Computed values

When iron substituting for copper (Fe_Cu) (site 2 of 2) in pseudolyonsite (Cu3O8V2) (on 1 of 6 sublattice sites) is calculated with r²SCAN (remark: not the ground state), the net spin moment of the cell is 9 μB and the largest spin moment on one atom is 3.890 μB.
We ran r²SCAN on Rh substituting for Te in TeO3 (R-3c) (1 in 8) and found that its net spin moment of the cell is 3 μB and its largest spin moment on one atom is 1.140 μB.
When zirconium substituting for vanadium (Zr_V) in cryolite-type F6Na3V (on 1 of 4 sublattice sites) is calculated with r²SCAN, the net spin moment of the cell is 7 μB and the largest spin moment on one atom is 1.930 μB.
When Mo substituting for Si in Zn2SiO4 (I-42d) (1 in 6) is calculated with GGA-PBEsol (remark: doubtful: the moment doesn't fit the electron count, so bands are partly filled on this k-mesh), the net spin moment of the cell is 1.778 μB and the largest spin moment on one atom is 0.927 μB.
When plutonium-site niobium in SrPuO₄ (R3̄m, #166) (1 of 4 replaced) is calculated with HSE06, the net spin moment of the cell is 5 μB and the largest spin moment on one atom is 2.584 μB.
When bismuth substituting for calcium (BiCa) in tilasite (AsCaFMgO4) (on 1 of 4 sublattice sites) is calculated with LDA, the net spin moment of the cell is 1 μB and the largest spin moment on one atom is 0.914 μB.
We ran N12 on a neutral In vacancy (site 1 of 2) in In2Ga6N7As (P3m1) (48-atom cell) (remark: doubtful: the moment doesn't fit the electron count, so bands are partly filled on this k-mesh) and found that its net spin moment of the cell is 1.957 μB and its largest spin moment on one atom is 0.492 μB.
We ran LDA on Mo substituting for Ti in ilmenite NiTiO3 (R-3) (12.5% Mo) (remark: not the ground state; doubtful) and found that its net spin moment of the cell is 14 μB and its largest spin moment on one atom is 1.473 μB.
When a neutral vacant silicon site (VSi) (site 4 of 4) in C3Si2 (Cm, #8) (periodic cell with 50 atoms) is calculated with revTPSS, the net spin moment of the cell is 1.955 μB and the largest spin moment on one atom is 0.303 μB.
When Gd substituting for La (site 2 of 3) in La5NS4 (C2/m) (1 in 15) is calculated with HISS, the net spin moment of the cell is 7.025 μB and the largest spin moment on one atom is 7.013 μB.
When Ti substituting for Cd in wurtzite CdSe (P63mc) (12.5% Ti) is calculated with BEEF-vdW, the net spin moment of the cell is 1.957 μB and the largest spin moment on one atom is 1.473 μB.
We ran HSE06 on a neutral vacant fluorine site (VF) (site 8 of 10) in CrF5SZn (P1, #1) (periodic cell with 32 atoms) and found that its net spin moment of the cell is 13 μB and its largest spin moment on one atom is 2.599 μB.
We ran r²SCAN+D3(BJ) on neutral interstitial lithium (Li_i) in H2ILiSe (Pmma, #51) (periodic cell with 40 atoms) and found that its net spin moment of the cell is 1 μB and its largest spin moment on one atom is 0.173 μB.
When selenium substituting for oxygen (SeO) (3-fold site) in K2Li2O4Rh (C2/m, #12) (on 1 of 16 sublattice sites) is calculated with BLYP, the net spin moment of the cell is 0.026 μB and the largest spin moment on one atom is 0.482 μB.
When C substituting for Se (site 2 of 3) in Cu2CdSiSe4 (Pmn21) (1 in 16) is calculated with r²SCAN (remark: doubtful), the net spin moment of the cell is 0.023 μB.
When a neutral vacant indium site (VIn) (site 4 of 4) in In7NP6 (Imm2, #44) (periodic cell with 28 atoms) is calculated with r²SCAN (remark: doubtful: the moment doesn't fit the electron count, so bands are partly filled on this k-mesh), the net spin moment of the cell is 1.11 μB and the largest spin moment on one atom is 0.528 μB.
When Se substituting for N in CuBC4N4 (P-43m) (25% Se) is calculated with HLE17, the net spin moment of the cell is 0.999 μB and the largest spin moment on one atom is 0.573 μB.
We ran GGA-PBEsol on As substituting for O (site 4 of 5) in Sr2Ta2O7 (Cmcm) (1 in 28) and found that its net spin moment of the cell is 1 μB and its largest spin moment on one atom is 0.403 μB.
When zirconium substituting for cobalt (ZrCo) in inverse Heusler CoFe2Ge (on 1 of 8 sublattice sites) is calculated with r²SCAN+rVV10 (remark: doubtful), the net spin moment of the cell is 45.93 μB.
When nitrogen substituting for oxygen (NO) in pyrite-type CdO2 (on 1 of 16 sublattice sites) is calculated with r²SCAN, the net spin moment of the cell is 1 μB and the largest spin moment on one atom is 0.395 μB.
When Cl substituting for S (site 4 of 4) in PbZnS2 (P3m1) (1 in 16) is calculated with r²SCAN+D3(BJ) (remark: doubtful), the net spin moment of the cell is 0.997 μB and the largest spin moment on one atom is 0.150 μB.
When Ca substituting for Na in CsNa2H3 (Immm) (1 in 18) is calculated with r²SCAN, the net spin moment of the cell is 1 μB and the largest spin moment on one atom is 0.079 μB.
We ran HSE06 on Mg substituting for Sn in rutile SnO2 (P42/mnm) (1 in 8) (remark: doubtful) and found that its net spin moment of the cell is 0.500 μB and its largest spin moment on one atom is 0.103 μB.
When Al substituting for B in H4CuBO4Cl (P4/n) (1 in 4) is calculated with GGA-PBEsol, the net spin moment of the cell is 4 μB and the largest spin moment on one atom is 0.669 μB.